Computed values

Compound  Case  Functional  Remark  Initial-state Al 2p binding-energy shift from the perfect crystal (mean over 2 atoms 1.5 Å from the defect's centre) [eV]  Initial-state Al 2p binding-energy shift from the perfect crystal (one atom 2.2 Å from the defect's centre) [eV]  Initial-state Al 2p binding-energy shift from the perfect crystal (one atom 2.3 Å from the defect's centre) [eV]  Initial-state Al 2p binding-energy shift from the perfect crystal (one atom 2.8 Å from the defect's centre) [eV]  Initial-state Al 2p binding-energy shift from the perfect crystal (one atom 2.9 Å from the defect's centre) [eV]
alpha-Al2O3  vacancy–N defect pair (Va(O)–N(O)), in the q = -1 charge state  DFT-r2SCAN  such values missed their lab check, which had only other elements  -0.97  -0.35  -1.01  -0.42  -0.89